DFT results

Task: estimate the optB86b-vdW on r²SCAN geometries result for Cr migration by the vacancy mechanism in Nb2N (P-31m) (on Nb's site, paired with a vacancy of Nb).
Answer: magnetic moment of Cr at the transition state 0 μ_B

Task: estimate the RPBE on r²SCAN geometries result for vacancy-assisted Cr migration in trigonal W2C (tungsten carbide) (P-31m) (occupying the W lattice site, associated with a missing W atom).
Answer: magnetic moment of Cr at the transition state 0 μ_B